Simulation summary

Q: What does ωB97X-D3(BJ) give for gaseous Ir(CH3CH(CH3)O)Cl2?
A: The μ_tot is 3.75 D.

Q: What does ωB97X-V give for gaseous MoO(SiH2ClO)(acac)2Cl (acac: acetylacetonate)?
A: The μ_tot is 4.24 D.

Task: estimate the ωB97M-V without VV10//ωB97X-D3(BJ) result for gaseous V(NtBu)Br3 (name: tribromo(tert-butylimido)vanadium).
Answer: μ_tot 4.25 D

Task: estimate the rev-vdW-DF2 result for gaseous Tl(diglyme)(hfac) (from the crystal with space group Pnma, 4 formula units per primitive cell).
Answer: total dipole moment μ_tot 6.21 D, lowest vibrational frequency in the harmonic approximation 10 cm^-1 and Tl-O bond length (avg.) 2.653 Å

Task: estimate the ωB97X-D3(BJ) result for gaseous IrH(CH3O)Cl(CO)2.
Answer: μ_tot 3.01 D

Q: What does ωB97M-V without VV10//ωB97X-D3(BJ) give for gaseous Pd(OH)(Me-amd) (name: (N,N'-dimethylacetamidinato)(hydroxo)palladium)?
A: The μ_tot is 4.93 D.

Task: estimate the ωB97X-D3(BJ) result for gaseous Si(CH3)3(N(C(CH3)(NCH3))(CH3)).
Answer: μ_tot 2.27 D

Q: What does ωB97X-D3(BJ) give for gaseous PtF5I?
A: The μ_tot is 7.63 D.

Q: What does ωB97X-D3(BJ) give for gaseous Rh(OH)Cl2 (remark: a ground state's spin is unsure)?
A: The μ_tot is 1.83 D.

Task: estimate the ωB97X-D3(BJ) result for gaseous RhHBrCl(PF3).
Answer: μ_tot 1.76 D

Q: What does rev-vdW-DF2 give for gaseous Dy(thd)3(bipy) (from the crystal with space group P-1, 2 formula units per primitive cell)?
A: The total dipole moment μ_tot is 6.32 D, the lowest vibrational frequency in the harmonic approximation is 14 cm^-1, the Dy-O bond length (avg.) is 2.304 Å and the Dy-N bond length (avg.) is 2.568 Å.

Q: What does ωB97X-D3(BJ) give for gaseous RuCl3F (remark: a ground state's spin is unsure)?
A: The μ_tot is 0.13 D.

Task: estimate the ωB97X-D3(BJ) result for gaseous Ru(NH2NH)(OH)F4 (remark: spin-contaminated).
Answer: μ_tot 7.23 D

Q: What does ωB97X-D3(BJ) give for gaseous Rh(OOH)F5 (remark: spin-contaminated; a ground state's spin is unsure; a species has a lower, rearranged form)?
A: The μ_tot is 7.09 D.

Task: estimate the ωB97M-V without VV10//ωB97X-D3(BJ) result for gaseous AsMe2(OtBu) (name: (tert-butoxy)dimethylarsine).
Answer: μ_tot 0.55 D

Q: What does ωB97X-D3(BJ) give for gaseous Ir(CH3)3F3?
A: The μ_tot is 3.97 D.

Task: estimate the ωB97X-D3(BJ) result for gaseous IrH(CH3)Cl(CO)3.
Answer: μ_tot 4.06 D

Q: What does ωB97X-D3(BJ) give for gaseous MoH2(EtCp)Cl?
A: The μ_tot is 3.87 D.

Task: estimate the rev-vdW-DF2 result for gaseous Cr(C4H6)(CO)4 (C4H6 has SMILES C=CC=C) (from the crystal with space group P-1, 2 formula units per primitive cell).
Answer: total dipole moment μ_tot 3.99 D, lowest vibrational frequency in the harmonic approximation 60 cm^-1 and Cr-C bond length (avg.) 2.050 Å

Task: estimate the ωB97X-D3(BJ) result for gaseous TaH(NH2)2Cp2.
Answer: μ_tot 1.44 D

Q: What does ωB97X-D3(BJ) give for gaseous SnH2(CH3)2?
A: The μ_tot is 0.81 D.

Q: What does ωB97X-D3(BJ) give for gaseous Al(NH2)2F?
A: The μ_tot is 2.38 D.